{"formula": "orthorhombic KCuNpS₃", "sg": "Cmcm, no. 63", "case": "elements: metals", "xc": "r2SCAN meta-GGA", "remark": "another defect is cheaper", "energy of the cheapest swap of two unlike atoms [eV]": 3.02}
{"formula": "Na8Al6HSi6O26Br", "sg": "P1", "xc": "derived from HSE06, and from the study of self-trapping (r²SCAN, with the carrier's self-interaction removed), with any spin-orbit correction", "computed band gap, with any spin-orbit shift, less the depth of the self-trapped hole's level [eV]": 1.16}